HSE06 hybrid DFT run on Ag4Cu4Co [I4/mmm] (remark: not the ground state) finished: magnetic moment per atom = 0.2 μ_B/atom
DFT-LDA run on Co8Ag [I4/mmm] finished: magnetic moment per atom = 1.4 μ_B/atom
DFT-LDA run on Ni3In [Pm-3m], +3.6% shear strain between [110] and [001] finished: magnetic moment per atom = 0.2 μ_B/atom
HSE06 hybrid DFT run on Al2TiLaO6 [P-3m1] finished: magnetic moment per atom = 0.1 μ_B/atom
r2SCAN meta-GGA run on Ni3Co3Fe [I4mm] finished: magnetic moment per atom = 1.5 μ_B/atom
DFT-LDA run on ZnIrCa2O6 [C2/m] finished: magnetic moment per atom = 0.1 μ_B/atom
HSE06 hybrid DFT run on Fe4Ir2GaSn [P-4m2] finished: magnetic moment per atom = 1.6 μ_B/atom
DFT-LDA run on Co6TiTa [I4mm] finished: magnetic moment per atom = 0.5 μ_B/atom